Calculated properties

Q: What does PBEsol give for hexagonal CaZnSi in P6₃/mmc?
A: The DOS near EF (about ±0.2 eV) is 0.239 states/eV per atom.

Task: estimate the r²SCAN result for the orthorhombic Y₃Au₂Zn₃ (010) surface in Cmcm (10.3 Å thick).
Answer: DOS near EF (about ±0.2 eV) 0.777 states/eV per atom